Computed values

third transition state in the aqueous cleavage of the Si-H bond of Si(SiH3)2(OH)-H (a cluster model of silicon) by water (helped by NH3), 3 further explicit waters, etchant at 1 mol/L, associative path; at this point: H transfer; ωB97M-V/SMD//B3LYP-D4; intrinsic atomic orbital (IAO) charge on the Si center 1.05 e; q_IAO(leaving H) -0.41 e
heavily Ge-doped diamond (Fd-3m, doping concentration 2.8 × 10²¹ cm⁻³, 1.56% of C lattice sites), neutral dopant in a -43m configuration, repeated periodically, cell clamped at the dopant-free r2SCAN lattice; DFT-r2SCAN (remark: not checked against measurements); mean bond distance between the germanium atom and its first neighbours 1.763 Å; displacement of the Ge atom from its ideal lattice site 0.00 Å; mean NN distance d_NN of the replaced atom (undoped host) 1.541 Å
Sb substituting for Si at the coincidence interface of tetragonal MoSi2(110) with β-Si3N4(0001), substituting for Si 1.0 Å from the interface plane, one solute atom per 0.53 nm², matched at 3:1 surface cells, rotated by 29.9°, Si3N4 strained by 3.1% and 2.8%; DFT-r2SCAN (remark: not checked against measurements; an idealized interface, with no sites tried inside the Si3N4); impurity segregation energy with respect to a substitutional lattice site in bulk MoSi2 (negative if bound) -0.59 eV
monoclinic HfO2 (P21/c), Sr on Hf's site next to interstitial Li, net spin 1 μB at charge 0 and 0 μB at charge -1, in a metastable form at charge -1; DFT-r2SCAN (remark: one charge is never the lowest (negative U)); generalised configuration coordinate offset ΔQ between the 0 and -1 charge states 4.58 amu^½ Å; maximum displacement of any atom between the q = 0 and q = -1 geometries 0.29 Å
the gas-phase abstraction Al(CH3)2Cl + CF3 → Al(CH2)(CH3)Cl + CHF3; PW6B95-D3(BJ)//ωB97X-D3(BJ) (remark: the same calculation in ωB97M-V missed its lab check on activation energies); Δ‡H at 298 K (doublet PES, referenced to separated reactants) 29.9 kJ mol⁻¹
Si3H8* dissociating to SiH3SiHSiH3* + H* on Co/Si-terminated CoSi(100) at 0.6 iPr-dad/nm², 1.56 nm² cell, iPr-dad: 1,4-diisopropyl-1,4-diazabutadiene; rev-vdW-DF2 (remark: this method missed its lab check on clean surfaces' barriers; an adsorbate has partly split; an adsorbed state may be short-lived; it may split as it lands); activation energy from the adsorbed reactant 0.30 eV
amorphous InGaZnO_x (In/Ga/Zn molar ratio 1/4/1), O atom (bonded to 2 Ga and 1 Zn; 3.94 Å from the defect) at interstitial H (charge +1; as a hydroxyl; nearest metals Ga at 2.3 Å, Ga at 2.4 Å, Zn at 2.5 Å, Zn at 2.6 Å and Ga at 3.1 Å); DFT-r2SCAN (remark: such values missed their lab check; a learned potential made the glass; the sign means little, as η is near 1); nuclear quadrupole coupling constant C_Q of ¹⁷O 4.51 MHz; electric field gradient asymmetry parameter 0.91
α-PdCl2 (110), reaction Pd* + 2 Cl* + Hhfac(g) → Pd vacancy + PdCl(hfac)(g) + HCl(g) at a top Pd atom (originally bonded to 4 Cl), 1.55 nm² slab cell; rev-vdW-DF2//r2SCAN+rVV10 (remark: r2SCAN+rVV10 missed its lab check on which materials etch); overall energy of reaction per atom etched 4.20 eV
borophosphosilicate glass with three B and two P to 14 Si (modelled as Si28B6P4O75), reaction Si-O + HCl → Si-Cl + H-O of one molecule with one Si-O bond, at one 1.61 Å bond picked as typical, with the attacked Si bonded to 4 O, and the leaving O to 2 Si at an angle of 147° to the bond; PBE0-D3(BJ) on r2SCAN+rVV10 geometries (remark: the same calculation in r2SCAN+rVV10 missed its lab check on reaction energies; the glass is a bond-switching model); net reaction energy E_rxn (reference: molecule in vacuum and empty glass matrix, negative values favorable) 1.26 eV
amorphous SiO2 with 4.1 OH/nm², band of the O-H stretch of weakly hydrogen-bonded OH bonded to Hf and Si (one mode per cell) at the reacting site before the step (O)2HfCl2* + H2O → (O)2HfCl(OH)* + HCl (earlier: HfCl4 binds at O-H and loses Cl as HCl, then the grafted group loses Cl as HCl to another O-H), 1.5 nm² per periodic cell; rev-vdW-DF2 (remark: such values missed their lab check in r2SCAN+rVV10; one small patch, and a learned potential made the glass); ν̃_harm 3504 1/cm
gas-phase dissociative ionization e⁻ + Se(OiPr)2 → Se(OiPr) + OiPr⁺ (rearranged) + 2 e⁻; r2SCAN-D4//ωB97X-D3(BJ) (remark: not checked against measurements); thermochemical threshold E_th(0 K) 8.00 eV
heavily tin-doped InAlP2 (P-4m2) with 12.5% indium-site substitution (1.4×10²¹ cm⁻³), periodically doped ordered alloy, neutral impurities, r2SCAN cell parameters from before doping, excluding SOC; DFT-r2SCAN (remark: not checked against measurements; one dopant per cell can't show mixed charge states); number of free electrons per dopant atom 1
gaseous CH3I, name: iodomethane; binary-encounter-Bethe (BEB) theory on G0W0 levels//ωB97X-D3(BJ) (remark: not checked against measurements); rate coefficient for ionization by electron impact (Maxwell–Boltzmann distribution, k_BT_e = 2 eV) 4.4e-16 m³/s; rate coefficient for ionization by electron impact (Maxwell–Boltzmann distribution, k_BT_e = 3 eV) 3.1e-15 m³/s; rate coefficient for ionization by electron impact (Maxwell–Boltzmann distribution, k_BT_e = 5 eV) 1.7e-14 m³/s; rate coefficient for ionization by electron impact (Maxwell–Boltzmann distribution, k_BT_e = 10 eV) 7.5e-14 m³/s
the reaction SiH2Cl2* → SiHCl2* + H* on Si-terminated Mo3Si(110) precovered with 8.9 Cl per nm², 1.35 nm² cell; optB88-vdW//rev-vdW-DF2 (remark: the same calculation in rev-vdW-DF2 missed its lab check on clean surfaces' barriers; it may split as it lands; the barrier may be too low, as DFT didn't follow the whole path); activation energy from the adsorbed reactant 2.04 eV
near-interfacial O_i defect in the SiO2-on-4H-SiC(1-100) structure, 0.0 Å into the 4H-SiC from interface 2, bonded to 2 Si at charge +1, bonded to 2 Si at charge -2; DFT-r2SCAN (remark: one site in one model; its rebonding leaves an atom further out short of a bond; the defect moves or rebonds away from this site; its depth differs with its charge; the same calculation in HSE06 missed its lab check); effective U for charge state -1 -1.31 eV
luzonite Ga3AlAs4, Ga-site Li (LiGa), ordered alloy; DFT-r2SCAN; net atomic charge of Li from Bader analysis, defect charge state 0 0.86 e; net atomic charge of Li from Bader analysis, defect charge state -1 0.85 e; net atomic charge of Li from Bader analysis, defect charge state -2 0.85 e